First-principles data

ordered Ta0.2Nb0.8Mo (1 1 0) (P4/mmm, no. 123) (4.5 Å thick film) was studied in HSE06, where its DOS within ~0.2 eV of E_F equals 0.910 states/eV per atom.

Within LDA, Nb3Si2 (1 0 0) (P4/mbm, no. 127) (16.8 Å thick film) is found to have a DOS within ~0.2 eV of E_F of 0.670 states/eV per atom.

LaYBi (0 0 1) (I4/mmm, no. 139) (8.9 Å thick film) was studied in HSE06, where its DOS within ~0.2 eV of E_F equals 0.703 states/eV per atom.

In experiments on URu2Si2 (I4/mmm), the ordered moment is 0.03 μB (for U, low temperature ordered moment). URu2Si2 (I4/mmm, no. 139) was studied in PBEsol+SOC (remark: not the ground state), where its DOS within ~0.2 eV of E_F equals 1.140 states/eV per atom, its maximum spin magnetic moment on a single atom equals 1.276 μ_B and its largest absolute orbital contribution to an atom's magnetic moment equals 1.977 μ_B.

Within WC, Ir2ZnAl (1 1 0) (Fm-3m, no. 225) (12.7 Å thick film) (remark: doubtful) is found to have a DOS within ~0.2 eV of E_F of 0.561 states/eV per atom.

Sr2CaZn9 (1 0 0) (C2/m, no. 12) (9.0 Å thick film) was studied in r2SCAN (remark: doubtful), where its DOS within ~0.2 eV of E_F equals 0.508 states/eV per atom.

Within rev-vdW-DF2, Rh3Sn (1 1 1) (Pm-3m, no. 221) (6.8 Å thick film) is found to have a DOS within ~0.2 eV of E_F of 1.097 states/eV per atom.

Within PBEsol, Zr8Cu (1 0 0) (I4/mmm, no. 139) (4.7 Å thick film) is found to have a DOS within ~0.2 eV of E_F of 1.651 states/eV per atom.

Within r2SCAN+SOC, CaAu2AgZn2 (11-20) (P-3m1, no. 164) (8.9 Å thick film) (remark: doubtful) is found to have a DOS within ~0.2 eV of E_F of 0.406 states/eV per atom.

Within r2SCAN, Nb3V4Sn2 (11-20) (P-3m1, no. 164) (6.7 Å thick film) is found to have a DOS within ~0.2 eV of E_F of 1.035 states/eV per atom.

The (100) surface of TaMnPt2 (I4/mmm) (7.7 Å film) was studied in HSE06, where its DOS within ~0.2 eV of E_F equals 0.433 states/eV per atom, its DOS spin polarization near E_F equals 4.95 % and its maximum spin magnetic moment on a single atom equals 4.599 μ_B.

Within optB86b-vdW, MoIr3 (P63/mmc) is found to have a DOS within ~0.2 eV of E_F of 0.605 states/eV per atom.

A (110) surface slab of ScSbSe (with a thickness of about 11 Å, orientation given in the ordered crystal's own axes) was studied in r2SCAN, where its DOS within ~0.2 eV of E_F equals 0.422 states/eV per atom.

Within BEEF-vdW, MoRuAl (1 1 0) (I4mm, no. 107) (4.2 Å thick film) is found to have a DOS within ~0.2 eV of E_F of 0.876 states/eV per atom.

HfPo (Fm-3m, no. 225) was studied in GAM, where its DOS within ~0.2 eV of E_F equals 1.060 states/eV per atom and its mean Fermi speed equals 5.159 10⁵ m/s.

HoIn3 (1 1 1) (Pm-3m, no. 221) (5.3 Å thick film) was studied in BEEF-vdW (remark: doubtful: the average over energy may be far from the value at the Fermi level itself, and can even change the other way), where its DOS within ~0.2 eV of E_F equals 2.112 states/eV per atom.

Within PBEsol, Pd6Ag2B (1 1 1) (Fm-3m, no. 225) (18.5 Å thick film) (remark: doubtful) is found to have a DOS within ~0.2 eV of E_F of 0.585 states/eV per atom.

IrCu (1 1 0) (P4/nmm, no. 129) (7.7 Å thick film) was studied in r2SCAN, where its DOS within ~0.2 eV of E_F equals 1.045 states/eV per atom.

ordered LaAgSi0.5Sn0.5 (P3m1, no. 156) was studied in WC, where its DOS within ~0.2 eV of E_F equals 0.208 states/eV per atom.

An atomically thin sheet of AsP (P3m1, no. 156) (N = 4 layers) was studied in rVV10, where its DOS within ~0.2 eV of E_F equals 0.131 states/eV per atom.

The (110) surface of ScAg4 (I4/m) (13.8 Å film) was studied in r2SCAN+SOC, where its DOS within ~0.2 eV of E_F equals 0.534 states/eV per atom.

Within HISS, a (110) surface slab of Sr2Ir (~8 Å thick, outermost Ir replaced by Rh) is found to have a DOS within ~0.2 eV of E_F of 0.661 states/eV per atom.

A (10-11) film of Zn4Al (about 10 Å thick ({733} on the underlying cubic axes), with Cd for the outermost Zn) was studied in BEEF-vdW, where its DOS within ~0.2 eV of E_F equals 0.279 states/eV per atom.

Y2TeS (P63/mmc) was studied in HSE06, where its DOS within ~0.2 eV of E_F equals 0.213 states/eV per atom.

The (101) surface of Ta3W4 (I4/mmm) (9.5 Å film) was studied in HSE12, where its DOS within ~0.2 eV of E_F equals 0.594 states/eV per atom.

Within r2SCAN, the (101) surface of Y3CuZn2 (P4/mmm) (9.9 Å film) is found to have a DOS within ~0.2 eV of E_F of 0.879 states/eV per atom.

La2Rh2Pd (1 0 1) (P4/mbm, no. 127) (3.4 Å thick film) was studied in r2SCAN, where its DOS within ~0.2 eV of E_F equals 0.482 states/eV per atom.

YbRu2Si2 (1 0 0) (I4/mmm, no. 139) (8.3 Å thick film) was studied in LDA, where its DOS within ~0.2 eV of E_F equals 0.555 states/eV per atom.

Sc2SnN (11-20) (P63/mmc, no. 194) (8.2 Å thick film) was studied in r2SCAN, where its DOS within ~0.2 eV of E_F equals 0.559 states/eV per atom.

LaPd2Ga (10-10) (P63/mmc, no. 194) (3.8 Å thick film) was studied in HSE06, where its DOS within ~0.2 eV of E_F equals 0.536 states/eV per atom.

HfAuCuIn (1 1 0) (F-43m, no. 216) (4.6 Å thick film) was studied in PBEsol, where its DOS within ~0.2 eV of E_F equals 0.686 states/eV per atom.

Within r2SCAN+SOC, MgZrPtAg (1 1 0) (F-43m, no. 216) (7.0 Å thick film) is found to have a DOS within ~0.2 eV of E_F of 0.658 states/eV per atom.